Calculated properties

[r2SCAN+SOC] strontium yttrium oxide (SrY2O4) [Cmcm, No. 63], electrons in the conduction band: thermoelectric power at 600 K and a carrier density of 1e+18 cm⁻³ = -554 μV K⁻¹, thermoelectric power at 600 K and a carrier density of 1e+19 cm⁻³ = -357 μV K⁻¹, thermoelectric power at 600 K and a carrier density of 1e+20 cm⁻³ = -171 μV K⁻¹, thermoelectric power at 600 K and a carrier density of 1e+21 cm⁻³ = -50 μV K⁻¹
[HSE06+SOC] CaPtSi [P213], holes: thermoelectric power at 600 K and a carrier density of 1e+18 cm⁻³ = 14 μV K⁻¹, thermoelectric power at 600 K and a carrier density of 1e+19 cm⁻³ = 14 μV K⁻¹, thermoelectric power at 600 K and a carrier density of 1e+20 cm⁻³ = 14 μV K⁻¹, thermoelectric power at 600 K and a carrier density of 1e+21 cm⁻³ = 14 μV K⁻¹
[HSE06+SOC] HfLaO6Ta [P-31c, No. 163], valence-band holes: thermoelectric power at 600 K and a carrier density of 1e+18 cm⁻³ = 775 μV K⁻¹, thermoelectric power at 600 K and a carrier density of 1e+19 cm⁻³ = 577 μV K⁻¹, thermoelectric power at 600 K and a carrier density of 1e+20 cm⁻³ = 379 μV K⁻¹, thermoelectric power at 600 K and a carrier density of 1e+21 cm⁻³ = 185 μV K⁻¹
[r2SCAN+SOC] CdO6Sb2 [P-31m, No. 162], valence-band holes: thermoelectric power at 600 K and a carrier density of 1e+18 cm⁻³ = 869 μV K⁻¹, thermoelectric power at 600 K and a carrier density of 1e+19 cm⁻³ = 671 μV K⁻¹, thermoelectric power at 600 K and a carrier density of 1e+20 cm⁻³ = 473 μV K⁻¹, thermoelectric power at 600 K and a carrier density of 1e+21 cm⁻³ = 276 μV K⁻¹
[HSE06+SOC] Ca5S4Se [C2/m, No. 12], valence-band holes: thermoelectric power at 600 K and a carrier density of 1e+18 cm⁻³ = 592 μV K⁻¹, thermoelectric power at 600 K and a carrier density of 1e+19 cm⁻³ = 396 μV K⁻¹, thermoelectric power at 600 K and a carrier density of 1e+20 cm⁻³ = 216 μV K⁻¹, thermoelectric power at 600 K and a carrier density of 1e+21 cm⁻³ = 89 μV K⁻¹
[r2SCAN+SOC] Ga2MoO6 [P4_2/mnm, No. 136], valence-band holes (remark: The undoped crystal's own electrons and holes change the coefficient by 10 μV/K or more up to 10¹⁸ per cm³ at 900 K, and the second set's often at heavier doping and lower temperature too. Those values hang on the gap, and on giving electrons and holes the same relaxation time. r2SCAN usually makes a gap too narrow. HSE06 gives these bands a gap of 2.00 eV): thermoelectric power at 600 K and a carrier density of 1e+18 cm⁻³ = 656 μV K⁻¹, thermoelectric power at 600 K and a carrier density of 1e+19 cm⁻³ = 458 μV K⁻¹, thermoelectric power at 600 K and a carrier density of 1e+20 cm⁻³ = 264 μV K⁻¹, thermoelectric power at 600 K and a carrier density of 1e+21 cm⁻³ = 101 μV K⁻¹
[HSE06+SOC] orthorhombic germanium disulfide [Fdd2, No. 43], valence-band holes (remark: The holes are so heavy that they may hop rather than move in bands, which the calculation assumes): thermoelectric power at 600 K and a carrier density of 1e+18 cm⁻³ = 822 μV K⁻¹, thermoelectric power at 600 K and a carrier density of 1e+19 cm⁻³ = 624 μV K⁻¹, thermoelectric power at 600 K and a carrier density of 1e+20 cm⁻³ = 425 μV K⁻¹, thermoelectric power at 600 K and a carrier density of 1e+21 cm⁻³ = 227 μV K⁻¹
[r2SCAN+SOC] AlBLi2O4 [P2_1/c, No. 14], electrons in the conduction band: thermoelectric power at 600 K and a carrier density of 1e+18 cm⁻³ = -512 μV K⁻¹, thermoelectric power at 600 K and a carrier density of 1e+19 cm⁻³ = -316 μV K⁻¹, thermoelectric power at 600 K and a carrier density of 1e+20 cm⁻³ = -138 μV K⁻¹
[HSE06+SOC] cubic zinc peroxide, electrons in the conduction band: thermoelectric power at 600 K and a carrier density of 1e+18 cm⁻³ = -813 μV K⁻¹, thermoelectric power at 600 K and a carrier density of 1e+19 cm⁻³ = -615 μV K⁻¹, thermoelectric power at 600 K and a carrier density of 1e+20 cm⁻³ = -416 μV K⁻¹, thermoelectric power at 600 K and a carrier density of 1e+21 cm⁻³ = -216 μV K⁻¹
[r2SCAN+SOC] Bi2Se6Sn3 [R-3m, No. 166], electrons in the conduction band (remark: The undoped crystal's own electrons and holes change the coefficient by 10 μV/K or more up to 10²⁰ per cm³ at 300 K, up to 10²⁰ at 600 K and up to 10²⁰ at 900 K, and the second set's often at heavier doping and lower temperature too. Those values, of which some even have their sign reversed, hang on the overlap, and on giving electrons and holes the same relaxation time. r2SCAN can close a real gap. HSE06 gives these bands a gap of 0.06 eV): thermoelectric power at 600 K and a carrier density of 1e+18 cm⁻³ = 102 μV K⁻¹, thermoelectric power at 600 K and a carrier density of 1e+19 cm⁻³ = 91 μV K⁻¹, thermoelectric power at 600 K and a carrier density of 1e+20 cm⁻³ = -19 μV K⁻¹
[r2SCAN+SOC] AlGaTe2 [P-6m2, No. 187], valence-band holes (remark: The undoped crystal's own electrons and holes change the coefficient by 10 μV/K or more up to 10¹⁸ per cm³ at 900 K, and the second set's often at heavier doping and lower temperature too. Those values hang on the gap, and on giving electrons and holes the same relaxation time. r2SCAN usually makes a gap too narrow. HSE06 gives these bands a gap of 1.10 eV): thermoelectric power at 600 K and a carrier density of 1e+18 cm⁻³ = 479 μV K⁻¹, thermoelectric power at 600 K and a carrier density of 1e+19 cm⁻³ = 286 μV K⁻¹, thermoelectric power at 600 K and a carrier density of 1e+20 cm⁻³ = 115 μV K⁻¹
[HSE06+SOC] AgCuO2 [C2/m, No. 12], electrons in the conduction band: thermoelectric power at 600 K and a carrier density of 1e+18 cm⁻³ = -689 μV K⁻¹, thermoelectric power at 600 K and a carrier density of 1e+19 cm⁻³ = -540 μV K⁻¹, thermoelectric power at 600 K and a carrier density of 1e+20 cm⁻³ = -342 μV K⁻¹, thermoelectric power at 600 K and a carrier density of 1e+21 cm⁻³ = -150 μV K⁻¹
[HSE06+SOC] gamma-Bi2MoO6, valence-band holes: thermoelectric power at 600 K and a carrier density of 1e+18 cm⁻³ = 755 μV K⁻¹, thermoelectric power at 600 K and a carrier density of 1e+19 cm⁻³ = 557 μV K⁻¹, thermoelectric power at 600 K and a carrier density of 1e+20 cm⁻³ = 359 μV K⁻¹, thermoelectric power at 600 K and a carrier density of 1e+21 cm⁻³ = 169 μV K⁻¹
[HSE06+SOC] KO8P2Sb [R-3, No. 148], valence-band holes: thermoelectric power at 600 K and a carrier density of 1e+18 cm⁻³ = 804 μV K⁻¹, thermoelectric power at 600 K and a carrier density of 1e+19 cm⁻³ = 606 μV K⁻¹, thermoelectric power at 600 K and a carrier density of 1e+20 cm⁻³ = 408 μV K⁻¹, thermoelectric power at 600 K and a carrier density of 1e+21 cm⁻³ = 213 μV K⁻¹
[r2SCAN+SOC] ZnV2O2F8 [P-1], holes (remark: The holes are so heavy that they may hop rather than move in bands, which the calculation assumes): thermoelectric power at 600 K and a carrier density of 1e+18 cm⁻³ = 829 μV K⁻¹, thermoelectric power at 600 K and a carrier density of 1e+19 cm⁻³ = 631 μV K⁻¹, thermoelectric power at 600 K and a carrier density of 1e+20 cm⁻³ = 432 μV K⁻¹, thermoelectric power at 600 K and a carrier density of 1e+21 cm⁻³ = 235 μV K⁻¹
[r2SCAN+SOC] AuSnY [P6_3mc, No. 186], electrons in the conduction band (remark: The undoped crystal's own electrons and holes change the coefficient by 10 μV/K or more up to 10²¹ per cm³ at 300 K, up to 10²¹ at 600 K and up to 10²¹ at 900 K, and the second set's often at heavier doping and lower temperature too. Those values hang on the overlap, and on giving electrons and holes the same relaxation time. r2SCAN can close a real gap. HSE06 gives these bands no gap): thermoelectric power at 600 K and a carrier density of 1e+18 cm⁻³ = -20 μV K⁻¹, thermoelectric power at 600 K and a carrier density of 1e+19 cm⁻³ = -21 μV K⁻¹, thermoelectric power at 600 K and a carrier density of 1e+20 cm⁻³ = -27 μV K⁻¹, thermoelectric power at 600 K and a carrier density of 1e+21 cm⁻³ = -52 μV K⁻¹